Simulation summary

With DFT-r2SCAN, we obtain for zinc ferrite (Imma) a magnetization M of 0.00 Bohr magnetons per atom.